First-principles data

Compound  Functional  Remark  Upper-limit estimate of log10(k∞ / s⁻¹) at T = 200 °C  Upper-limit estimate of log10(k∞ / s⁻¹) at T = 300 °C
the gas-phase reaction [Ti(OMe)4]2 → 2 Ti(OMe)4  a collision-limit estimate on PBE0-D3(BJ)  not checked against measurements  11.1  12.6